Simulation summary

We ran Boltzmann equation in PBEsol on MAX-phase GaNV2 (temperature: 300) (remark: without scattering by electrons; metallic, and in good metals electrons carry most of the heat; the lattice part leaves out scattering by electrons, so may be too high) and found that its average lattice thermal conductivity at room temperature from the Boltzmann transport equation (PBEsol) is 15.96 W/m-K, its smallest eigenvalue of κ_lat (PBEsol, phonon BTE, T = 300 K) is 10.29 W/m-K and its ratio of κ_ph in the most conductive direction to that in the least conductive (300 K, Boltzmann equation, PBEsol) is 1.83.

We ran DFT-r2SCAN on NbTi2Zn (space group #123) and found that its ΔH_f is -0.11 eV per atom.